Compound  Symmetry  Method  Remark  Fraction of the bulk semilocal band gap retained at the surface [%]
ZnInGaP4H4  Pc  derived from a search for surface states (r2SCAN)  -  85
Cu2BeSiSe2S2  P1  derived from a search for surface states (r2SCAN)  may differ on a face or cut of like energy; a learned potential puts a cut that couldn't be used 0.09 J/m² lower  7
Zn2Be3Ge2Si3N10  Pmc21  derived from a search for surface states (r2SCAN)  -  95
Sr2Be(SO4)(OH)2F2  C2  derived from a search for surface states (r2SCAN)  may differ on a face or cut of like energy  90